Q: What does r2SCAN give for FeZn₂ intermetallic (space group Cmcm)?
A: The magnetic moment is 0.8 Bohr magnetons per atom.

Task: estimate the r²SCAN+rVV10 result for the potassium yttrium neptunium sulfide K₃Y₃NpS₈ (space group R3̄m).
Answer: magnetic moment 0.0 Bohr magnetons per atom

Q: What does r2SCAN give for the copper platinum oxide CuPtO₄ (space group P2₁/c)?
A: The magnetic moment is 0.2 Bohr magnetons per atom.

Q: What does r2SCAN give for Ca3MnN4 (space group Pmn21)?
A: The magnetic moment is 0.1 Bohr magnetons per atom.

Task: estimate the r2SCAN result for the rhodium ruthenium fluoride RhRuF₆ (space group P312).
Answer: magnetic moment 0.0 Bohr magnetons per atom

Q: What does r2SCAN give for Sc₃CuZn₂ intermetallic (space group Cmmm)?
A: The magnetic moment is 0.0 Bohr magnetons per atom.

Task: estimate the r2SCAN result for TiTaAu₄ intermetallic (space group P4/mmm).
Answer: magnetic moment 0.2 Bohr magnetons per atom

Q: What does r²SCAN+U+rVV10 give for TlCoInCl6 (space group C2)?
A: The magnetic moment is 0.0 Bohr magnetons per atom.

Task: estimate the r2SCAN result for VMoCr₁₄ intermetallic (space group Cmmm).
Answer: magnetic moment 0.0 Bohr magnetons per atom

Task: estimate the r²SCAN+rVV10 result for Ca₆Ge₂NS (space group P2₁/c).
Answer: magnetic moment 0.1 Bohr magnetons per atom

Q: What does r2SCAN give for the calcium copper germanide Ca₂CuGe (space group P2₁/m)?
A: The magnetic moment is 0.1 Bohr magnetons per atom.

Q: What does r2SCAN give for Ba₇Mg intermetallic (space group Fm3̄m)?
A: The magnetic moment is 0.0 Bohr magnetons per atom.

Task: estimate the r2SCAN result for LuOsO4 (space group P-1).
Answer: magnetic moment 0.0 Bohr magnetons per atom

Q: What does r2SCAN give for the thallium lead neptunium fluoride Tl₂PbNpF₈ (space group I4̄m2)?
A: The magnetic moment is 0.2 Bohr magnetons per atom.

Task: estimate the r2SCAN result for Ti6MnBi2 (space group P-62m).
Answer: magnetic moment 0.0 Bohr magnetons per atom

Q: What does r2SCAN give for the zirconium tantalum oxide ZrTaO₄ (space group I4₁md)?
A: The magnetic moment is 0.0 Bohr magnetons per atom.